DFT results

| Compound | Symmetry | System | Functional | Remark | Result |
|---|---|---|---|---|---|
| the reaction RuCl4* + BH2* → RuCl3* + BH2Cl* on Ru(0001) | - | - | harmonic transition-state theory on rev-vdW-DF2 | this method missed its lab check on barriers; further bonds break past the saddle | log10 of the forward rate constant in s⁻¹ (200 °C, per site at unit coverages) 7.5; log10 of the forward rate constant in s⁻¹ (300 °C, per site at unit coverages) 8.5; log10 of the forward rate constant in s⁻¹ (400 °C, per site at unit coverages) 9.3; log10 of the backward rate constant in s⁻¹ (300 °C, per site at unit coverages) 11.0 |
| a free-standing (100) film of 5 cation layers cut from antipolar orthorhombic (Pbca) HfO2 | - | indexed on a 10.0 × 5.2 × 5.0 Å cell, bare | r²SCAN+rVV10 | not checked against measurements | mean bond length of O bound to 2 cations (at the face with the lower vacuum level) 2.02 Å; mean Bader charge of O bound to 2 cations (at the face with the lower vacuum level) -1.28 e; mean bond length of O bound to 3 cations (at the face with the lower vacuum level) 2.07 Å; mean Bader charge of O bound to 3 cations (at the face with the lower vacuum level) -1.29 e |
| HfZrO4 | Cmmm | Er on Zr's site | HSE06 hybrid DFT | a lower state may be missing; a further charge may be stable; not checked against measurements | highest stable charge 1 e; lowest stable charge -1 e |
| wurtzite AlN | P63mc | O on N's site, charge 0, spin 1/2, about Cs symmetry, nucleus: Al with 3 N at 1.86 to 1.87 Å and 1 O at 1.87 Å, 3.2 Å from the atom with the most spin | HSE06 hybrid DFT | this charge is never the stable one; the isotropic part lacks core polarization | principal ²⁷Al hyperfine value (smallest in size) 16.0 MHz; principal ²⁷Al hyperfine value (middle in size) 16.4 MHz; principal ²⁷Al hyperfine value (largest in size) 20.9 MHz |
| β-Si3N4 | P63/m | interstitial Mg, charge +2, no free-carrier scattering, averaged over directions | r²SCAN + T-matrix and Boltzmann transport | this method missed its lab check on dopants that give free carriers; the defect's scattering is probably a little low; this method makes the pure crystal's conductivity far too high; rough, as an atom is too loosely held to be harmonic | lattice thermal conductivity at 300 K (1e17 defects/cm³) 205 W/(m K); lattice thermal conductivity at 300 K (1e18 defects/cm³) 204 W/(m K); lattice thermal conductivity at 300 K (1e19 defects/cm³) 194 W/(m K); lattice thermal conductivity at 300 K (1e20 defects/cm³) 146 W/(m K); lattice thermal conductivity at 300 K (1e21 defects/cm³) 61.1 W/(m K) |
| otherwise H-covered Si(001)-2×1, strained by −3.0% in its plane | - | reaction Cl* + H* → HCl(g) (recombinative desorption) with one atom from each of two neighbouring top atoms that aren't dimerised (SiH-Cl and SiH-H), 2.22 nm² cell | r²SCAN+rVV10 | - | zero-point correction to the activation barrier -0.09 eV; zero-point correction to the reaction energy (to the separated products) -0.07 eV |
| a-Al$_{2}$O$_{3}$ (7.2 OH/nm²) | - | reaction O-H* + Ru(tmm)(CO)3 → O-Ru(CO)3(tmm·H)* (Ru(tmm)(CO)3 = tricarbonyl(trimethylenemethane)ruthenium) at a full inhibitor layer of bis(dimethylamino)dimethylsilane (bound by SiMe2(NMe2)2 + H* → SiC4H12N* + C2H7N; 1.8 per nm²), in-plane cell area 1.11 nm², pressure of the gas 10 Pa | transition-state theory on rev-vdW-DF2//r²SCAN+rVV10 | not checked against measurements; an unconfirmed saddle; one patch of a glass that a learned potential made; the slab has a lower form; with estimated vibrations | log10 of the rate constant of the reaction from the adsorbed state in s⁻¹ (250 °C) -3.1 |
| low-density amorphous InGaZnO$_{4}$ (4.75 g/cm³) | - | O atom (bonded to 2 In and 1 Zn; 3.27 Å from the defect) at interstitial H (charge +1; as a hydroxyl; nearest metals Ga at 2.4 Å, In at 2.7 Å, Zn at 2.9 Å, In at 2.9 Å and Zn at 3.2 Å) | r2SCAN meta-GGA | such values missed their lab check; a learned potential made the glass; the sign means little, as η is near 1 | quadrupole coupling C_Q of ¹⁷O -5.06 MHz; field-gradient asymmetry η 0.95 |